Simulation summary

- Ba2Si3 (Cmcm, No. 63): r²SCAN interband contribution to ε2 at 0.5 eV 37, interband contribution to ε2 at 0.75 eV 33, interband contribution to ε2 at 1 eV 29, interband contribution to ε2 at 1.25 eV 15, interband contribution to ε2 at 1.5 eV 7.4, interband contribution to ε2 at 2 eV 5.1
- Sr2Al7Si (P-4m2, No. 115): r²SCAN spectral reflectance R(λ) at 450 nm 64 %, spectral reflectance R(λ) at 550 nm 61 %, spectral reflectance R(λ) at 633 nm 59 %, spectral reflectance R(λ) at 650 nm 59 %
- BaPd(SO4)2 (C2/m, No. 12): r²SCAN bulk/shear modulus ratio 2.34, longitudinal acoustic velocity 3.61 km s⁻¹, transverse speed of sound 1.88 km s⁻¹, mean sound speed 2.11 km s⁻¹, ΘD 250 K, minimum lattice thermal conductivity κ_min 0.65 W m⁻¹ K⁻¹
- LaSbTe (Pnma): r2SCAN+rVV10 average QTAIM charge of La 1.63 e, average QTAIM charge of Sb -0.53 e, average QTAIM charge of Te -1.09 e
- Ce2YRu2 (C2/c): r²SCAN interband contribution to ε2 at 3 eV 20, interband contribution to ε2 at 5 eV 9.8
- NbMnNiPt (Pmmm): r²SCAN interband contribution to ε2 at 0.5 eV 27, interband contribution to ε2 at 0.75 eV 36, interband contribution to ε2 at 1 eV 37, interband contribution to ε2 at 1.25 eV 35, interband contribution to ε2 at 1.5 eV 41, interband contribution to ε2 at 2 eV 36
- Cs2LiMo3F12 (R-3m, No. 166): r2SCAN+U energy above the hull (EAH) 10 meV atom⁻¹, ρ_calc 4.25 g/cm3
- BaCa2LaPd (P4/mmm, No. 123): r²SCAN electron occupation of the 5p subshell per barium atom 6.0, DOS-weighted average of E − EF over occupied Ba 5p states -14.54 eV, electron occupation of the 5d subshell per lanthanum atom 2.6, DOS-weighted average of E − EF over occupied La 5d states -1.22 eV, electron occupation of the 4f subshell per lanthanum atom 0.1, DOS-weighted average of E − EF over occupied La 4f states -2.11 eV
- CaGe3Se4 (Pm): r2SCAN+rVV10 electron DOS effective mass 1.4 m_0, electron effective density of states (Nc) at 300 K 4.1e+19 per cm³, energy distance from the lowest conduction band to the next 0.06 eV, effective mass of a hole (m*h) 0.21 m_0, hole DOS mass mdh 0.20 m_0, valence-band effective DOS at 300 K 2.2e+18 per cm³
- Mg2Ni3Si2 (Pmma, No. 51): r²SCAN electron occupation of the 3d subshell per nickel atom 9.0, DOS-weighted average of E − EF over occupied Ni 3d states -2.29 eV, electron occupation of the 3p subshell per silicon atom 3.6, DOS-weighted average of E − EF over occupied Si 3p states -3.78 eV
- SnSb (I4mm, No. 107): r2SCAN+rVV10 Fermi-level DOS projected onto Sn 5s orbitals (per eV per Sn atom) 0.095, Fermi-level DOS projected onto Sn 5p orbitals (per eV per Sn atom) 0.21, Fermi-level DOS projected onto Sb 5s orbitals (per eV per Sb atom) 0.034, Fermi-level DOS projected onto Sb 5p orbitals (per eV per Sb atom) 0.26
- Ir2Zn (P-3m1, No. 164): r²SCAN average volume per atom 14.0 Å^3/atom
- Ti3InAl2 (P4/mmm): r²SCAN first-neighbor distance r(Ti–Al) 2.80 angstrom, nearest-neighbour spacing d(In–In) 2.88 angstrom
- Ti4GaAl5 (P4/m, No. 83): r²SCAN (remark: metallic, and in good metals electrons carry most of the heat) bulk/shear modulus ratio 1.38, longitudinal acoustic velocity 7.51 km s⁻¹, transverse speed of sound 4.55 km s⁻¹, mean sound speed 5.03 km s⁻¹, ΘD 598 K, minimum lattice thermal conductivity κ_min 1.5 W m⁻¹ K⁻¹
- HgSbI (C2/m): r2SCAN+rVV10 first-neighbor distance r(Hg–Sb) 2.70 angstrom, first-neighbor distance r(Hg–I) 2.95 angstrom
- Sr5Ga2F16 (Ccce, No. 68): r2SCAN shifted to the HSE06 gap zero-frequency electronic refractive index 1.45, optical dielectric constant 2.11, 589 nm refractive index 1.46, birefringence in the long-wavelength limit 0.007, birefringence at a wavelength of 589 nm 0.008, Vd 110
- pyrochlore Bi2Sn2O7: r²SCAN C11 286 GPa, C12 120 GPa, C44 77.7 GPa
- K2LiBP2O8 (P21/c, No. 14): r²SCAN C46 -9.5 GPa
- Ca5As3F (I4/mcm, No. 140): r²SCAN ab-plane effective electron mass 0.61 m_0, electron effective mass along [001] 0.75 m_0
- SrPdSn (P21/c, No. 14): r²SCAN formation energy from the elements -0.81 eV per atom
- ScHfPSe (R3m, No. 160): r²SCAN interband contribution to ε2 at 0.5 eV 79, interband contribution to ε2 at 0.75 eV 46, interband contribution to ε2 at 1 eV 32, interband contribution to ε2 at 1.25 eV 22, interband contribution to ε2 at 1.5 eV 17, interband contribution to ε2 at 2 eV 9.9
- Fe3Co (P2/m): r²SCAN electron occupation of the 3d subshell per iron atom 6.8, DOS-weighted average of E − EF over occupied Fe 3d states -2.50 eV, electron occupation of the 3d subshell per cobalt atom 7.7, DOS-weighted average of E − EF over occupied Co 3d states -2.79 eV
- shcherbinaite (V2O5): r2SCAN+rVV10 C44 42.4 GPa, C55 35.4 GPa, C66 45.3 GPa
- C11H12O5S (P-1): r²SCAN r2SCAN Eg w/o SOC 3.08 eV
- Sc2Ni2Cu (Immm, No. 71): r²SCAN interband contribution to ε2 at 3 eV 13, interband contribution to ε2 at 5 eV 6.7
- FeNi5Pd2 (I4/mmm): r²SCAN (remark: metallic, and in good metals electrons carry most of the heat) bulk/shear modulus ratio 2.31, longitudinal acoustic velocity 5.71 km s⁻¹, transverse speed of sound 2.99 km s⁻¹, mean sound speed 3.35 km s⁻¹, ΘD 437 K, minimum lattice thermal conductivity κ_min 1.3 W m⁻¹ K⁻¹
- LiScW2O8 (C2/c, No. 15): r²SCAN first-neighbor distance r(W–O) 1.78 angstrom, first-neighbor distance r(Li–O) 2.04 angstrom, first-neighbor distance r(Sc–O) 2.07 angstrom
- Hf3Zr2Ni2 (C2/m, No. 12): r²SCAN calculated energy band gap 0.00 eV
- Cd4Te3S (Pmm2, No. 25): r2SCAN+rVV10 shifted to the HSE06 gap n (E ∥ a, λ = 589 nm) 2.80, refractive index nb at 589 nm 2.88, RI at 589 nm (along c) 2.89
- Sc6Si2AsSe3 (C2/m): r²SCAN mean atoms-in-molecules (AIM) basin volume for Sc 11.4 Å3, mean atoms-in-molecules (AIM) basin volume for Si 30.0 Å3, mean atoms-in-molecules (AIM) basin volume for As 29.8 Å3, mean atoms-in-molecules (AIM) basin volume for Se 29.8 Å3
- MgInBi (Pnma): r2SCAN+rVV10 formation energy from the elements -0.12 eV per atom
- Sc3Mg3Co (Fd-3m): r²SCAN absolute value of eQV_zz/h at the cobalt nucleus 1.63 MHz, highest NQR transition frequency for Co 0.350 MHz